Calculated properties

PET-OMAD-S (machine-learned potential) gives ordered In0.4Ga0.6P (R3m, rhombohedral) (remark: without LO-TO splitting) a highest Γ-point phonon frequency of 365 cm⁻¹.